Computed values

Q: What does r2SCAN give for a neutral Rh-on-Zr antisite in Zr4RhGa [I422] (24-atom cell)?
A: The mean outward relaxation of the nearest neighbours around the defect is -0.035 Å and the maximum displacement of a host atom from its unrelaxed position is 0.297 Å.

Task: estimate the AM05 result for the (001) face of LaSnZr2 [Cmcm, orthorhombic] (6.6 Å thick) (remark: doubtful: it includes the strain energy of another functional's geometry).
Answer: E_surf 1.47 J m-2

Task: estimate the HSE06 result for the (001) face of Fe2Ni5 [C2/c, monoclinic] (12.7 Å thick).
Answer: magnetization M 1.51 μB/atom

Task: estimate the r2SCAN result for a neutral vacancy on the Hf sublattice (site 3 of 3) in Hf3N6VZr2 [P4mm, tetragonal] (48 atoms/cell) (remark: not the ground state).
Answer: mean outward relaxation of the nearest neighbours around the defect 0.094 Å and maximum displacement of a host atom from its unrelaxed position 0.164 Å

Task: estimate the PBEsol result for the (0001) face of NiO3Sn [R-3, rhombohedral] (9.2 Å thick).
Answer: E_surf 1.57 J m-2

Q: What does HSE06 give for the (10-10) face of Al3Hf3NiPt2 [P-62m, hexagonal] (18.3 Å thick)?
A: The WF is 4.10 eV.

Task: estimate the PET-OMat-S (machine-learned potential) result for the (100) face of CoSc5 [C2/m, monoclinic] (10.1 Å thick).
Answer: E_surf 0.83 J m-2

Task: estimate the optB88-vdW result for a Sn atom occupying an As lattice site in As2La2O2PdZn [P-4m2, tetragonal] (1 of 8 replaced) (remark: doubtful: it includes the strain energy of another functional's geometry).
Answer: ΔE_sub 0.58 eV

Task: estimate the r2SCAN+rVV10 result for the (001) face of AuSbSn3 [P21/c, monoclinic] (11.9 Å thick) (remark: doubtful: it includes the strain energy of another functional's geometry).
Answer: E_surf 0.55 J m-2

Q: What does GW (G0W0@r2SCAN) give for AuBr4Tl [C2/m, monoclinic] (remark: doubtful)?
A: The calculated width of the largest electronic gap close to EF is 2.363 eV.

Q: What does HSE06+D3(BJ) give for a two-dimensional crystal of S8TaZr3 [R-3m, rhombohedral] (thickness of 2 layers)?
A: The density of states N(E) averaged over approximately EF ± 0.2 eV is 0.319 states/eV per atom.

Q: What does vdW-DF-C09 give for La2O7Sn2 pyrochlore?
A: The calculated width of the largest electronic gap close to EF is 2.846 eV and the calculated ε(lowest unoccupied) − ε(highest occupied) is 2.846 eV.
Experimentally, it has an optical gap of 3.93 eV (cubic, hydrothermal powder, 13 nm crystallites, from absorption edge, UV-vis diffuse reflectance).

Q: What does SevenNet-l3i5+D3(BJ) (machine-learned potential) give for a neutral Se vacancy (next to 3 Hf) in Hf3TiS4Se4 [P-3m1] (36-atom cell, from the pure elements)?
A: The E_form is 3.00 eV.

Task: estimate the HSE06 result for the (10-10) surface of Sc6MoAs2 [P-62m] (6.3 Å film) (remark: doubtful: it includes the strain energy of another functional's geometry).
Answer: E_surf 1.02 J m-2

Task: estimate the LAK result for ordered Ag2S0.5Se0.5 [P4mm, tetragonal].
Answer: calculated width of the largest electronic gap close to EF 0.964 eV and calculated ε(lowest unoccupied) − ε(highest occupied) 0.964 eV

Task: estimate the SCAN+rVV10 result for cubic CaSiO3 perovskite [Pm-3m].
Answer: calculated width of the largest electronic gap close to EF 4.856 eV and calculated ε(lowest unoccupied) − ε(highest occupied) 4.856 eV